r2SCAN with spin–orbit coupling predicts that ZnIr2S4 in Fd-3m (remark: The undoped crystal's own electrons and holes change the coefficient by 10 μV/K or more up to 10¹⁸ per cm³ at 900 K, and the second set's often at heavier doping and lower temperature too. Those values hang on the gap, and on giving electrons and holes the same relaxation time. r2SCAN usually makes a gap too narrow. HSE06 gives these bands a gap of 2.13 eV) has an undoped Seebeck coefficient at 900 K of -421 uV/K.
HSE06 with spin–orbit coupling predicts that MoSeS (molybdenum sulfoselenide) in No. 187 has an intrinsic Saa(600 K) of -264 uV/K, an intrinsic Saa(900 K) of -187 uV/K, an intrinsic Seebeck coefficient along the c axis at 600 K of 1008 uV/K and an intrinsic Seebeck coefficient along the c axis at 900 K of 701 uV/K.
r2SCAN with spin–orbit coupling predicts that Cs2PtC2 in P-3m1 (remark: The undoped crystal's own electrons and holes change the coefficient by 10 μV/K or more up to 10¹⁸ per cm³ at 900 K, and the second set's often at heavier doping and lower temperature too. Those values hang on the gap, and on giving electrons and holes the same relaxation time. r2SCAN usually makes a gap too narrow. HSE06 gives these bands a gap of 1.53 eV) has an intrinsic Saa(600 K) of -856 uV/K, an intrinsic Saa(900 K) of -624 uV/K, an intrinsic Seebeck coefficient along the c axis at 600 K of 117 uV/K and an intrinsic Seebeck coefficient along the c axis at 900 K of 87 uV/K.
HSE06 with spin–orbit coupling gives LaTiGe3 in No. 194 an intrinsic Saa(300 K) of -17 uV/K, an intrinsic Saa(600 K) of -22 uV/K, an intrinsic Saa(900 K) of -25 uV/K, an intrinsic Seebeck coefficient along the c axis at 300 K of 2 uV/K, an intrinsic Seebeck coefficient along the c axis at 600 K of 2 uV/K and an intrinsic Seebeck coefficient along the c axis at 900 K of 0 uV/K.
r2SCAN with spin–orbit coupling gives InSiTe in No. 166 (remark: The undoped crystal's own electrons and holes change the coefficient by 10 μV/K or more up to 10¹⁸ per cm³ at 600 K and up to 10¹⁹ at 900 K, and the second set's often at heavier doping and lower temperature too. Those values, of which some even have their sign reversed, hang on the gap, and on giving electrons and holes the same relaxation time. r2SCAN usually makes a gap too narrow. HSE06 gives these bands a gap of 0.78 eV) an intrinsic Saa(300 K) of -807 uV/K, an intrinsic Saa(600 K) of -493 uV/K, an intrinsic Saa(900 K) of -376 uV/K, an intrinsic Seebeck coefficient along the c axis at 300 K of 1030 uV/K, an intrinsic Seebeck coefficient along the c axis at 600 K of 590 uV/K and an intrinsic Seebeck coefficient along the c axis at 900 K of 426 uV/K.
r2SCAN+U with spin–orbit coupling predicts that InTiF5 in No. 71 has an intrinsic Saa(900 K) of 447 uV/K, an intrinsic Seebeck coefficient along the b axis at 900 K of 889 uV/K and an intrinsic Seebeck coefficient along the c axis at 900 K of 1023 uV/K.
r2SCAN with spin–orbit coupling gives InSnSe3 in P-1 (remark: The undoped crystal's own electrons and holes change the coefficient by 10 μV/K or more up to 10²¹ per cm³ at 300 K, up to 10²¹ at 600 K and up to 10²¹ at 900 K, and the second set's often at heavier doping and lower temperature too. Those values, of which some even have their sign reversed, hang on the overlap, and on giving electrons and holes the same relaxation time. r2SCAN can close a real gap. HSE06 gives these bands no gap) a Seebeck coeff. (intrinsic, 3rd most conductive direction, 300 K) of 8 uV/K, a Seebeck coeff. (intrinsic, 3rd most conductive direction, 600 K) of 16 uV/K and a Seebeck coeff. (intrinsic, 3rd most conductive direction, 900 K) of 22 uV/K.
r2SCAN with spin–orbit coupling predicts that BiMgO3 in Pnma (remark: The undoped crystal's own electrons and holes change the coefficient by 10 μV/K or more up to 10²¹ per cm³ at 300 K, up to 10²¹ at 600 K and up to 10²¹ at 900 K, and the second set's often at heavier doping and lower temperature too. Those values hang on the overlap, and on giving electrons and holes the same relaxation time. r2SCAN can close a real gap. HSE06 gives these bands no gap) has an intrinsic Saa(300 K) of 12 uV/K, an intrinsic Saa(600 K) of 11 uV/K, an intrinsic Saa(900 K) of 10 uV/K, an intrinsic Seebeck coefficient along the b axis at 300 K of 4 uV/K, an intrinsic Seebeck coefficient along the b axis at 600 K of 7 uV/K and an intrinsic Seebeck coefficient along the b axis at 900 K of 14 uV/K.
HSE06 predicts that half-Heusler DyNiSb has an undoped Seebeck coefficient at 300 K of 233 uV/K, an undoped Seebeck coefficient at 600 K of 100 uV/K and an undoped Seebeck coefficient at 900 K of 54 uV/K.
r2SCAN with spin–orbit coupling predicts that LaZnSbO in No. 129 (remark: The undoped crystal's own electrons and holes change the coefficient by 10 μV/K or more up to 10¹⁹ per cm³ at 300 K, up to 10²⁰ at 600 K and up to 10²⁰ at 900 K, and the second set's often at heavier doping and lower temperature too. Those values, of which some even have their sign reversed, hang on the gap, and on giving electrons and holes the same relaxation time. r2SCAN can close a real gap. HSE06 gives these bands a gap of 0.36 eV) has an intrinsic Saa(300 K) of -55 uV/K, an intrinsic Saa(600 K) of -50 uV/K, an intrinsic Saa(900 K) of -36 uV/K, an intrinsic Seebeck coefficient along the c axis at 300 K of 34 uV/K, an intrinsic Seebeck coefficient along the c axis at 600 K of 69 uV/K and an intrinsic Seebeck coefficient along the c axis at 900 K of 96 uV/K.
HSE06 with spin–orbit coupling gives BiOS in No. 139 an undoped Seebeck coefficient at 600 K of -118 uV/K and an undoped Seebeck coefficient at 900 K of -86 uV/K.
r2SCAN with spin–orbit coupling gives Ag2HgGeSeS3 in No. 8 (remark: The undoped crystal's own electrons and holes change the coefficient by 10 μV/K or more up to 10¹⁹ per cm³ at 600 K and up to 10²⁰ at 900 K, and the second set's often at heavier doping and lower temperature too. Those values, of which some even have their sign reversed, hang on the gap, and on giving electrons and holes the same relaxation time. r2SCAN usually makes a gap too narrow. HSE06 gives these bands a gap of 1.04 eV) an undoped Seebeck coefficient at 300 K of -522 uV/K, an undoped Seebeck coefficient at 600 K of -244 uV/K and an undoped Seebeck coefficient at 900 K of -164 uV/K.